DFT results

non-crystalline InGaZnO4, Zn atom (bonded to 4 O; 3.60 Å from the defect) at an O vacancy holding one H (charge -1; as H on metal; the missing O was bonded to 1 In, 1 Ga and 1 Zn; nearest metals Ga at 1.8 Å, Zn at 2.1 Å, In at 2.6 Å, Zn at 2.7 Å and Zn at 3.3 Å) by r2SCAN (remark: such values missed their lab check; a learned potential made the glass; it may ionize in a larger cell; metals trap two of the electrons, and in HSE06 such forms are almost never as stable as charge +1; includes a lasting rearrangement of the glass) → ⁶⁷Zn C_Q 17.4 MHz, electric-field-gradient (EFG) asymmetry η 0.49